Calculated properties

At the DFT (r2SCAN) level, GaNi2Mg in Fm-3m shows a density of 7.02 g/cm³, an energy relative to competing phases of 41 meV/atom, a crystal binding energy relative to isolated atoms of 3.76 eV/atom and a total DOS at the Fermi energy of 0.56 per eV per atom.